Compound	Space group	Method	Result
CdNdTl	#194	r²SCAN	modulus of rigidity 35.3 GPa; modulus of elasticity in tension 88.3 GPa; Poisson's ratio 0.25; mass density 9.51 g/cm³; bulk modulus under hydrostatic loading 56.5 GPa; universal elastic anisotropy index 0.46
GeLa₃Sb	#63	r2SCAN+rVV10	bulk modulus under hydrostatic loading 45.4 GPa
BaF₁₀Ti₂	#15	r²SCAN	effective mass of holes in the [101̄] direction 15 m_e
Ag6Al	R-3	r²SCAN	average Ag Bader charge -0.17 e; average Al Bader charge 1.00 e